compound, space group, system, method, WF [eV]
Fe3In, Pmmn, (001) surface plane, DFT (r2SCAN), 4.4
Fe8Co2Ga, C2/m, (100) surface plane, DFT (r2SCAN), 4.4
CuAu I, -, (101) surface plane, DFT (r2SCAN), 5.0
ZrCuSiP, P4/nmm, (113) surface plane, DFT (r2SCAN), 4.5